Task: estimate the DFT-r2SCAN result for Sn2NbO4 [P4_2/m, No. 84].
Answer: magnetic moment per atom 0.00 Bohr magnetons per atom

Task: estimate the r²SCAN+rVV10 result for La5Al4Br4 [I4/mcm].
Answer: magnetic moment per atom 0.00 Bohr magnetons per atom

Task: estimate the DFT-PBEsol result for Hg4Zr11N10 [P-3m1, No. 164].
Answer: magnetic moment per atom 0.00 Bohr magnetons per atom

Q: What does rev-vdW-DF2 give for Sb2AsI9Br6Cl18 [P-1, No. 2]?
A: The magnetic moment per atom is 0.00 Bohr magnetons per atom.

Q: What does DFT-HSE06 give for Cu2In2SiS6 [Cc]?
A: The magnetic moment per atom is 0.00 Bohr magnetons per atom.

Q: What does DFT-r2SCAN give for Nb2MnAl3 [P6_3/mmc, No. 194]?
A: The magnetic moment per atom is 0.00 Bohr magnetons per atom.

Q: What does DFT-r2SCAN give for LiAlGe2P4 [Pc, No. 7]?
A: The magnetic moment per atom is 0.00 Bohr magnetons per atom.

Task: estimate the r²SCAN+rVV10 result for Bi6RhThO8(NO3)8 [Cm, No. 8] (remark: the magnetic order is undecided).
Answer: magnetic moment per atom 0.06 Bohr magnetons per atom

Q: What does r²SCANh give for marcasite-type OsAs2?
A: The magnetic moment per atom is 0.00 Bohr magnetons per atom.

Q: What does DFT-r2SCAN give for CaRuAl [Imma, No. 74]?
A: The magnetic moment per atom is 0.25 Bohr magnetons per atom.

Task: estimate the r²SCAN+U result for MgNiMn3O8 [R-3m, No. 166].
Answer: magnetic moment per atom 0.54 Bohr magnetons per atom

Task: estimate the DFT-r2SCAN result for Y2O(SeO3)2 [I4/m, No. 87].
Answer: magnetic moment per atom 0.00 Bohr magnetons per atom

Q: What does r²SCAN+rVV10 give for Cs2Te2 [Cmce, No. 64]?
A: The magnetic moment per atom is 0.00 Bohr magnetons per atom.

Q: What does DFT-r2SCAN give for α-ZnC2O4·2H2O?
A: The magnetic moment per atom is 0.00 Bohr magnetons per atom.

Task: estimate the r²SCAN+rVV10 result for TlDy4In3Se8 [R-3m] (remark: 4f moments left out).
Answer: magnetic moment per atom 0.00 Bohr magnetons per atom

Task: estimate the DFT-HSE06 result for Cu2ZnSnS4 [Pmn21].
Answer: magnetic moment per atom 0.00 Bohr magnetons per atom

Task: estimate the r²SCAN+rVV10 result for chalcopyrite silver indium ditelluride.
Answer: magnetic moment per atom 0.00 Bohr magnetons per atom

Task: estimate the r²SCAN+rVV10 result for KNi3In4 [R-3m].
Answer: magnetic moment per atom 0.00 Bohr magnetons per atom

Q: What does DFT-r2SCAN give for ZnBePN3 [Cc, No. 9]?
A: The magnetic moment per atom is 0.00 Bohr magnetons per atom.

Task: estimate the DFT-r2SCAN result for La2CePN5 [P4/ncc, No. 130].
Answer: magnetic moment per atom 0.00 Bohr magnetons per atom

Q: What does DFT-r2SCAN give for CrRh2Ir4 [C2/m, No. 12]?
A: The magnetic moment per atom is 0.00 Bohr magnetons per atom.

Task: estimate the r²SCAN+rVV10 result for stannic selenide [P4_2/nmc, No. 137].
Answer: magnetic moment per atom 0.00 Bohr magnetons per atom

Q: What does r²SCAN+rVV10 give for BiCdO2Cl [P2_1/m, No. 11]?
A: The magnetic moment per atom is 0.00 Bohr magnetons per atom.

Task: estimate the DFT-r2SCAN result for BaCu2GeSe2S2 [P3121].
Answer: magnetic moment per atom 0.00 Bohr magnetons per atom

Task: estimate the r²SCAN+rVV10 result for TlYTeSe [R3m, No. 160].
Answer: magnetic moment per atom 0.00 Bohr magnetons per atom

Q: What does DFT-r2SCAN give for Bi3Co3O11 [Pn-3] (remark: the magnetic order is undecided)?
A: The magnetic moment per atom is 0.12 Bohr magnetons per atom.

Task: estimate the DFT-r2SCAN result for Ti5AlSb3 [P63/mcm].
Answer: magnetic moment per atom 0.00 Bohr magnetons per atom

Q: What does DFT (LDA) give for Os2Nb4N3 [R3m, No. 160]?
A: The magnetic moment per atom is 0.00 Bohr magnetons per atom.

Task: estimate the r²SCAN+rVV10 result for Na3AlTe3 [P2_1/c, No. 14].
Answer: magnetic moment per atom 0.00 Bohr magnetons per atom

Q: What does DFT-r2SCAN give for ReCo [P-6m2, No. 187]?
A: The magnetic moment per atom is 0.00 Bohr magnetons per atom.

Q: What does DFT-HSE06 give for SrCa(SO4)2 [P-1, No. 2]?
A: The magnetic moment per atom is 0.00 Bohr magnetons per atom.

Q: What does DFT-HSE06 give for Li3I2Br [Cmc2_1, No. 36]?
A: The magnetic moment per atom is 0.00 Bohr magnetons per atom.